Computed values

Formula, Space group, Functional, Remark, Result
"a-SiO2/(Ti,Be)Ox/a-HfO2 (Ti:Be = 75:25 in the interlayer)", -, DFT (r2SCAN), a learned potential made the glass, Vth shift -0.066 V; extra thickness 2.11 angstrom; ΔE per cation vs. crystalline oxide 0.239 eV
HfN (100)/Sr3Ti2O7 (001) stack, -, r2SCAN+rVV10 with HSE06 band edges, this method failed a lab check: a barrier's change between two metals on one substrate, n-SBH -0.129 eV; p-SBH 3.58 eV
WMo3Se8, P-6m2, hybrid DFT (HSE06), -, theoretical min. direct gap 1.59 eV
Pnnm PtGe2(010) on Fm-3m TiN(100), -, r2SCAN+rVV10, -, interfacial work of separation 1.33 J/m2; smallest cross-interface atomic separation 2.04 angstrom; ΔΦ (PtGe2 relative to TiN) 1.86 eV
lead sesquioxide, P21/c, DFT (r2SCAN), -, shear modulus 37 GPa; tensile modulus 96 GPa
PtCoO2 (01-12) on NaInSe2 (10-14), -, r2SCAN+rVV10, -, smallest cross-interface atomic separation 2.23 angstrom; interface dipole (ID) 1.01 eV
Ru2Si (001) on GaSe (0001) [P63/mmc], -, r2SCAN+rVV10, -, smallest cross-interface atomic separation 2.64 angstrom; interface dipole (ID) 0.576 eV
"HfS2 (0001)/AlN (10-10) stack, fit 3", -, r2SCAN+rVV10 with HSE06 band edges, -, ΔEv (HfS2 relative to AlN) -0.0926 eV; ΔEc (HfS2 relative to AlN) -3.89 eV
HfB12 (100) on WP2 (010), -, r2SCAN+rVV10, -, interfacial work of separation 1.96 J/m2; smallest cross-interface atomic separation 1.88 angstrom; ΔΦ (HfB12 relative to WP2) -0.418 eV
Cr3C2 (001)/Bi2OS2 (001) stack, -, r2SCAN+rVV10 with HSE06 band edges, this method failed a lab check: a barrier's change between two metals on one substrate, p-SBH 1.44 eV
MgI2 (0001) on ZrS3 (001), -, r2SCAN+rVV10, -, interfacial work of separation 0.247 J/m2; smallest cross-interface atomic separation 3.84 angstrom; interface dipole (ID) -0.0395 eV
"Fm-3m Au(110) on Ibam Ba2ZnBi2(010), fit 2", -, r2SCAN+rVV10, this method failed a lab check: work of separation, interfacial work of separation 1.39 J/m2